DFT results

Q: What does DFT (LDA) give for Na2LiSbSe4 (I-4)?
A: The mean atomic volume is 25.3 Å3/atom.

Q: What does DFT-PBEsol give for ZrNb2SiC4 (P3m1)?
A: The E_form is 0.02 eV atom⁻¹.

Task: estimate the PET-OMat-S (machine-learned potential) result for Sn2HgBi2 (I4/mmm).
Answer: lowest optical phonon frequency at Γ (imaginary shown as negative) 18.42 cm⁻¹

Q: What does DFT (r2SCAN) give for ordered YSc0.5In0.5N2 (C2)?
A: The mean atomic volume is 13.4 Å3/atom.